Relaxed structures from a DFT study of the reaction Ni(CH2CHCH2)(Cp)* → Ni(CH2CHCH2)* + (Cp)* on Ni-terminated δ-Ni2Si(100) (axes b < a < c) precovered with 5.7 CH3 per nm²

They can include metastable forms and reference structures, such as a clean host or a free molecule. Learned potentials proposed many of the starting structures, and made any amorphous part.

A slab (C6H18Ni48Si24), relaxed in rev-vdW-DF2 with the first 32 atoms held:
96
Lattice="10.2355 0 0 -0.551 10.2207 0 0 0 25" pbc="T T F"
Ni 0.311 1.679 6
Ni 7.85 4.234 6
Ni 5.154 6.789 6
Ni 2.457 9.344 6
Ni 4.737 0.949 6.646
Ni 2.041 3.504 6.646
Ni 9.58 6.059 6.646
Ni 6.883 8.614 6.646
Si 9.008 0.055 6.872
Si 6.311 2.61 6.872
Si 3.615 5.165 6.872
Si 0.918 7.72 6.872
Si 2.542 1.332 7.232
Si -0.155 3.887 7.232
Si 7.384 6.443 7.232
Si 4.687 8.998 7.232
Ni 8.507 2.226 7.459
Ni 5.81 4.782 7.459
Ni 3.114 7.337 7.459
Ni 0.417 9.892 7.459
Ni 6.777 0.401 8.104
Ni 4.081 2.956 8.104
Ni 1.384 5.511 8.104
Ni 8.923 8.067 8.104
Ni 0.762 2.154 8.508
Ni 8.3 4.709 8.508
Ni 5.604 7.264 8.508
Ni 2.907 9.819 8.508
Ni 9.268 0.329 9.154
Ni 6.571 2.884 9.154
Ni 3.874 5.439 9.154
Ni 1.178 7.994 9.154
Si 4.999 1.206 9.334
Si 2.28 3.78 9.34
Si 9.833 6.313 9.332
Si 7.126 8.88 9.323
Si 0.656 10.144 9.748
Si 8.755 2.501 9.785
Si 6.052 5.036 9.752
Si 3.372 7.595 9.786
Ni 2.789 1.593 9.89
Ni 7.635 6.708 9.942
Ni 0.071 4.131 10.032
Ni 4.92 9.24 9.997
Ni 7.226 0.863 10.502
Ni 4.504 3.402 10.531
Ni 1.811 5.976 10.53
Ni 9.364 8.533 10.561
Ni 0.395 1.647 11.03
Ni 2.427 9.42 11.018
Ni 7.834 4.35 11.06
Ni 5.268 6.789 11.051
Ni 4.712 0.919 11.586
Ni 2.008 3.488 11.587
Ni 9.55 6.092 11.582
Ni 6.925 8.576 11.58
Si 9.007 0.027 12.036
Si 6.27 2.561 12.022
Si 3.555 5.124 12.01
Si 0.896 7.708 12.032
Si 2.557 1.351 12.222
Ni 8.513 2.244 12.191
Ni 3.138 7.349 12.194
Si -0.13 3.973 12.424
Ni 5.747 4.732 12.413
Si 7.386 6.436 12.392
Si 4.771 9.017 12.383
Ni 0.442 9.902 12.537
Ni 6.838 0.433 12.81
Ni 4.102 2.975 12.948
Ni 1.411 5.581 12.918
Ni 9.033 8.183 13.033
H 8.708 2.303 14.069
C 9.476 3.131 14.06
H 3.23 7.556 14.072
C 4.007 8.375 14.058
C 5.183 4.2 14.32
C 7.662 6.7 14.302
H 0.611 10.049 14.449
H 0.136 2.702 14.534
C -0.175 9.243 14.496
H 3.528 9.243 14.535
H 4.432 3.418 14.687
H 9.051 3.925 14.689
H 4.817 5.144 14.747
H 8.017 5.756 14.739
H 8.395 7.476 14.66
H 4.833 7.995 14.676
H 6.134 3.909 14.788
H 6.703 6.987 14.756
C 1.302 5.528 14.867
H 0.295 8.423 15.059
H 9.233 9.689 15.069
H 1.586 4.53 15.235
H 0.287 5.768 15.219
H 2.005 6.272 15.276
